DFT results

Q: What does r2SCAN meta-GGA give for tetragonal ordered BaIn1.5Ga2.5 (P-4m2)?
A: The optical reflectivity R at 450 nm is 62 %, the optical reflectivity R at 550 nm is 59 %, the optical reflectivity R at 633 nm is 58 % and the optical reflectivity R at 650 nm is 59 %.

Q: What does r2SCAN meta-GGA give for cubic ZrRuRhIn (F-43m)?
A: The heat of formation is -0.71 eV/atom.

Task: estimate the r2SCAN meta-GGA result for tetragonal Mn2CoNi (P4/mmm).
Answer: optical reflectivity R at 450 nm 48 %, optical reflectivity R at 550 nm 46 %, optical reflectivity R at 633 nm 48 % and optical reflectivity R at 650 nm 49 %

Q: What does r2SCAN+U shifted to the HSE06 gap give for orthorhombic Na2NiSnF8 (Cmmm)?
A: The zero-frequency electronic refractive index is 1.43, the ε∞ is 2.03, the n at 589 nm is 1.44, the Δn (long-wavelength limit) is 0.035, the birefringence at 589 nm is 0.037 and the Abbe number (νd) is 71.